Calculated properties

At the PBEsol on r2SCAN geometries level, the model's 39 N atoms bonded to six Ti in the electrode in a stack of metal-insulator-metal stack (amorphous Ta₂O₅, TiN(001) electrodes) (remark: atoms' shifts narrowly missed their lab check; one small model of the interface) shows an average N 1s core-level shift in the initial-state approximation, relative to the mean binding energy inside the electrode of 0.06 eV, a lower end of the range of initial-state N 1s XPS shifts relative to the mean line within the electrode of -0.08 eV and a highest nitrogen 1s core-level binding-energy shift (initial state) from the average over the interior of the electrode of 0.17 eV.